Simulation summary

[RS-DDH] orthorhombic ordered Ba0.5Sr0.5O2 (Cmmm, No. 65), under biaxial strain of -1% in the (100) plane: calculated direct gap E_g,dir = 5.423 eV
[HSE06 hybrid DFT] TlCu3O2 (P2): formation energy per atom = -0.46 eV/atom
[DD-r2SCANH] tetragonal K4OBrI (I4mm, No. 107): calculated bandgap = 3.99 eV
[HISS] tetragonal intermetallic VAu3 (P4/mmm, No. 123), fixed NbAu3 cell: electronic density of states near the Fermi level (within about 0.2 eV) = 0.497 states/eV per atom, mean Fermi speed = 5.522 10⁵ m/s
[HSE06 hybrid DFT] tetragonal Au2InSn2Sb (gold indium tin antimonide) (P-4m2, No. 115): electronic density of states near the Fermi level (within about 0.2 eV) = 0.370 states/eV per atom
[r2SCAN+SOC] monoclinic intermetallic VTa2Nb2 (C2/m, No. 12): calculated bandgap = 0.00 eV
[r2SCAN+D4] Rb3TeO3F3 (R3), on the lattice of Cs3TeO3F3: ε_s = 9.3
[HSE12s] monoclinic Cd3Zn2Se3STe (Cm, No. 8), uniaxial [010] strain of +2%: average volume per atom = 27.0 A^3/atom
[LAK] γ-silicon nitride, uniaxial [111] strain of +4.5%: calculated bandgap = 3.92 eV; vs expt.: unstrained Si3N4 (γ, spinel, Fd-3m): band gap = 5.05 eV (direct)
[r2SCAN meta-GGA] LaPt2Al2B (P4/mmm): formation energy per atom = -0.73 eV/atom
[DFT (PBEsol)] cubic intermetallic NiIr3 (Pm-3m, No. 221): mean Fermi speed = 3.204 10⁵ m/s, spin polarisation in the vicinity of the Fermi level = 0.39 %, G_H = 172.0 GPa, isotropic Young's modulus in the Voigt–Reuss–Hill (VRH) scheme = 441.1 GPa, elastic stiffness coefficient c11 = 515.9 GPa, elastic stiffness coefficient c12 = 248.8 GPa
[r2SCAN meta-GGA] orthorhombic LuGeNO2 (Imma, No. 74): average volume per atom = 10.5 A^3/atom